Computed values

Compound & Space group & Method & Remark & Magnetic moment [μB per atom] \\
\hline
Mn₄Ni₃Ga & #123 & DFT (r2SCAN) & - & 2.22 \\
LiBa₃RuNb₄O₁₅ & #26 & DFT (r2SCAN) & the magnetic order is undecided & 0.04 \\
double perovskite Sr₂MnMoO₆ & #14 & DFT (r2SCAN) & - & 0.00 \\
boron oxide & #146 & r2SCAN+rVV10 & - & 0.00 \\
Mg₂MnSnO₆ & #148 & r2SCAN+U+rVV10 & - & 0.00 \\
cotunnite-type calcium fluoride & - & DFT (r2SCAN) & - & 0.00 \\
MgTi₇O₁₂ & #15 & DFT (r2SCAN) & - & 0.29 \\
PtO(SeO₄) & #14 & r2SCAN+rVV10 & - & 0.00 \\
barium monoferrite & #36 & hybrid DFT (HSE06) & - & 0.00 \\
Cu₄MgO₃ & #46 & DFT (r2SCAN) & - & 0.00 \\
Hf₂CO₂ & #194 & r2SCAN+rVV10 & - & 0.00 \\
K₆BeSi₈ & #205 & DFT (r2SCAN) & - & 0.00 \\